Task: estimate the DFT (r2SCAN) result for an interstitial O2 molecule in amorphous In-Ga-Zn oxide (In:Ga:Zn = 3:1:1) (remark: a learned potential made the glass; not checked against measurements, and a related check on crystals missed).
Answer: std. dev. of the (0/-2) CTL over sites bordering voids 0.12 eV, std. dev. of the (0/-1) CTL over sites bordering voids 0.21 eV and std. dev. of the (-1/-2) CTL over sites bordering voids 0.12 eV

Q: What does DD-r²SCAN give for P on the Al site (P_Al) in alpha-Al2O3 (spin-polarized, total moment 0 μB at charge state 0 and 1 μB at charge state -1) (remark: from an extrapolated curve; such values missed their lab check)?
A: The reorganisation energy λ for q = -1, starting at the q = 0 equilibrium geometry is 4.21 eV and the Huang–Rhys factor S for relaxation in charge state -1 from the geometry of charge state 0 is 88.

Task: estimate the DFT (LDA) result for wurtzite Al0.75Sc0.25N containing 16.7 at.% yttrium relative to total cations ((0001) film, in-plane biaxial strain -2%, a single quasi-random Al28Sc12Y8N48 configuration) (remark: not checked against measurements).
Answer: unit-cell dimension a 3.268 Å and lattice parameter c 5.113 Å

Task: estimate the optB88-vdW//r²SCAN+rVV10 result for tricarbonyl(1,3-cyclohexadiene)ruthenium adsorbed on a full inhibitor layer of butanal (bound by butanal → C4H8O*; 0.9 per nm²) on amorphous Si3N4 with 4.3×10¹⁴ cm⁻² NH2 and 4.3×10¹⁴ cm⁻² NH (lateral cell area: 1.16 nm²) (remark: not checked against measurements; one patch of a glass that a learned potential made; the slab has a lower form).
Answer: non-dissociative adsorption energy (negative if bound) -0.99 eV

Task: estimate the LAK on r²SCAN geometries result for an O atom (bonded to 4 In; 3.61 Å from the defect) at interstitial H (charge -1; as H on metal; nearest metals In at 1.8 Å, In at 1.9 Å, Ga at 3.1 Å, Ga at 3.3 Å and In at 3.3 Å) in amorphous In-Ga-Zn oxide (In:Ga:Zn = 10:1:1) (remark: such values missed their lab check; a learned potential made the glass; usually not the lowest form at this charge; includes a lasting rearrangement of the glass).
Answer: ¹⁷O quadrupolar coupling constant C_Q 1.18 MHz

Q: What does r²SCAN-D4//ωB97X-D3(BJ) give for gaseous AlCl(OSiMe3) (name: chloro(trimethylsiloxo)aluminium) (remark: not checked against measurements)?
A: The vertical ionization potential is 8.48 eV, the adiabatic ionization energy (rearranged cation) is 6.76 eV, the vertical electron affinity is 1.31 eV, the adiabatic electron affinity E_ea is 1.83 eV and the vertical electron detachment energy of the anion is 2.40 eV.

Q: What does DD-RSH-CAM give for Mg on the Mo site (Mg_Mo) in 2H-MoS2 (remark: this charge state isn't settled)?
A: The r_min(Mg–S), charge state q = -4 is 2.46 Å and the off-centre displacement of the Mg atom at charge -4 is 0.00 Å.

Task: estimate the LC-ωPBE-D3(BJ)/SMD//B3LYP-D4 with no outer waters result for the aqueous conversion of [Mn(NH3)3(H2O)3]²⁺ (octahedral, sextet) to [Mn(NH3)3(H2O)]²⁺ (tetrahedral, sextet) (any H2O consumed or released counted as liquid water) (remark: not checked against measurements).
Answer: standard Gibbs energy change at 25 °C 9.1 kJ/mol

Q: What does r²SCAN+rVV10 give for the (11-20)-plane 180° domain wall of wz-GaN (a-plane (armchair) inversion domain boundary, +1% basal-plane biaxial strain) (remark: not checked against measurements)?
A: The wall energy is 374.3 mJ/m², the Peierls energy barrier for one-step translation of the whole domain wall is 294.5 mJ/m², the critical field for barrierless motion of the entire domain wall at 0 K is 25 MV/cm and the ΔP between the adjacent domains is 260.7 μC cm⁻².

Q: What does transition-state theory on optB88-vdW//r²SCAN+rVV10 give for hexamethyldisilazane adsorbed on OH-terminated amorphous SiO2 (4.1 OH nm⁻²) (cell footprint 1.45 nm², gas pressure set to 10 Pa) (remark: not checked against measurements; one patch of a glass that a learned potential made; the reference surface relaxed to a lower form; the slab has a lower form)?
A: The base-10 logarithm of the equilibrium fractional coverage of the intact adsorbate at 250 °C, without reactions is -2.1.

Task: estimate the scalar-relativistic r²SCAN result for an isolated pair of neutral Li and Si atoms (lowest electronic state found, positive if the Si end is positive).
Answer: dipole moment μ at an interatomic distance of 1.2 Å -1.59 D, dipole moment μ at an interatomic distance of 1.3 Å -1.72 D, dipole moment μ at an interatomic distance of 1.4 Å -3.20 D, dipole moment μ at an interatomic distance of 1.5 Å -3.61 D, dipole moment μ at an interatomic distance of 1.6 Å -3.90 D and dipole moment μ at an interatomic distance of 1.8 Å -4.41 D

Q: What does optB88-vdW//rev-vdW-DF2 give for CH2C(CH2)CCH(a) → CH2C(CH)CCH(a) + H(a) on the (110) face of CsCl-prototype RuSi terminated by both Ru and Si (remark: not checked against measurements)?
A: The surface reaction energy ΔE, each adsorbate in its own cell is 0.39 eV.

Task: estimate the r²SCAN + spin-orbit coupling + Boltzmann transport with a constant mean free path result for 3R-Nb2CS2 (geometry optimized at the r²SCAN level) (remark: not checked against measurements; without dispersion, so weakly bound layers or chains may lie too far apart).
Answer: transverse orbital magnetoresistance Δρ/ρ at Bλ = 100 T nm (averaged over three axes) 1.5 %, transverse orbital magnetoresistance Δρ/ρ at Bλ = 1000 T nm (averaged over three axes) 53 %, longitudinal orbital magnetoresistance Δρ/ρ at Bℓ = 100 T nm, averaged over three axes 0.75 % and longitudinal orbital magnetoresistance Δρ/ρ at Bℓ = 1000 T nm, averaged over three axes 21 %

Task: estimate the ωB97X-D3(BJ) result for the reactant-side complex (gas-phase protolysis, AlF3 + HCOOH → Al(HCOO)F2 + HF) (multiplicity = 1).
Answer: r(H–F) for the bond made in the reaction 1.55 Å and MBO(H–F) for the bond formed during the reaction 0.14

Q: What does DFT (r2SCAN) give for an O atom (bonded to 2 In, 1 Ga and 1 Zn; 3.26 Å from the defect) (the higher in shift of 2 such) at an O vacancy holding two H (charge +2; as one H on metal and a hydroxyl; the missing O was bonded to 1 Ga and 3 Zn; nearest metals Zn at 1.8 Å, Zn at 1.9 Å, Zn at 2.7 Å, Ga at 3.1 Å and In at 3.4 Å) in amorphous form of InGaZnO4 (remark: not checked against measurements; a learned potential made the glass; without the cell's charged background, about 0.2 eV higher per unit of positive charge; with the core hole its sign may differ)?
A: The initial-state O 1s core-level binding energy shift relative to the O average in the defect-free film is 0.56 eV and the ΔE_B(O 1s, initial state) with respect to the same site in the defect-free cell is 0.04 eV.

Q: What does PBEsol on HSE06 geometries give for the Ti–vacancy complex (Ti_In–Vac_In) in bixbyite In2O3 (space group No. 206) (charge -1, spin 1/2, on the In site with 6 O at a mean 2.18 Å and the In site with 6 O at a mean 2.19 Å, about C1 symmetry, nucleus: In with 6 O at 2.11 to 2.23 Å, 2.23 Å from the atom with the most spin) (remark: this charge is never the stable one; the isotropic part lacks core polarization)?
A: The ¹¹⁵In isotropic hyperfine constant is -126 MHz and the anisotropic ¹¹⁵In hyperfine interaction constant b (A∥ = a + 2b) is 0.85 MHz.

Q: What does DFT (r2SCAN) give for an O vacancy with added H and F near the a-Al2O3/a-InGaZnO4 interface (depth in a-Al2O3 = 2.0 Å, relative to interface 1) (remark: one site in one model; a lower structure may be missing; not checked against measurements)?
A: The binding energy (positive if bound) relative to a free H atom and a free F atom (charge +2 before and after) is 8.49 eV, the binding energy (positive if bound) relative to a free H atom and a free F atom (Fermi level at the VBM of amorphous InGaZnO4) is 8.49 eV, the binding energy (positive if bound) relative to a free H atom and a free F atom (Fermi level at mid-gap of amorphous InGaZnO4) is 8.49 eV and the binding energy (positive if bound) relative to a free H atom and a free F atom (Fermi level at the CBM of amorphous InGaZnO4) is 8.49 eV.

Task: estimate the PBE0-D3(BJ)//ωB97X-D3(BJ) result for the gas-phase dissociation FeCpCl(CO)2 → FeCpCl(CO) + CO (remark: not checked against measurements; a ground state's spin is unsure).
Answer: ΔE_diss(0 K) 0.95 eV

Q: What does r²SCAN-D4//ωB97X-D3(BJ) give for cleavage of the Si(OH)–O bond in gas-phase SiO(OH) (remark: not checked against measurements)?
A: The ΔE_diss(0 K) is 5.91 eV.

Q: What does rev-vdW-DF2 give for Pt_4 cluster on monolayer WSe2 (most stable cluster geometry obtained, surface reaction not included) (remark: the same calculation in r2SCAN+rVV10 missed its lab check; the program warned about an electronic state)?
A: The reaction energy for cluster(N) → cluster(N−1) + isolated adatom, all adsorbed is 1.94 eV and the E_b/n relative to isolated gas-phase atoms (positive = bound) is 3.73 eV.

Q: What does HSE06 ΔSCF on r²SCAN+rVV10 geometries give for an O atom (in C2F3O2; bonded to C, and to Hf of the surface; one of 2 alike) of the adsorbed product of the step OH* + CF3COOH → O2CCF3* + H2O on hydroxyl-covered monoclinic HfO2(-111) with OH densities of 2.3 nm⁻² (terminal) and 2.3 nm⁻² (bridging) (surface coverage 0.76 nm⁻²) (remark: not checked against measurements; the product may have lower forms)?
A: The O 1s CLS vs. C-bonded O in gas-phase CF3COOH is -1.86 eV.

Task: estimate the HSE06 (partly with r²SCAN force constants) + T-matrix and Boltzmann transport result for Nb on Mg's site in MgO (space group Fm-3m) (neutral, 3 unpaired electrons, 1e20 defects/cm³) (remark: the same calculation in r2SCAN missed its lab check; leaves out scattering by the defect's spin or reorientation).
Answer: relative reduction in κ_ph (300 K) 25 % and increase in thermal resistivity at room temperature 6.0 m K/kW

Q: What does B2GP-PLYP-D3(BJ)//ωB97X-D3(BJ) give for the reaction TiF(NH2)(g) + e⁻ → TiF(g) + NH2⁺(g) + 2e⁻ (remark: not checked against measurements)?
A: The thermodynamic threshold energy at 0 K is 15.13 eV.

Q: What does ωB97X-D3(BJ) give for gaseous AsF2⁻ (singlet, anion of: arsenic difluoride)?
A: The zero-point vibrational energy (ZPVE) is 0.084 eV.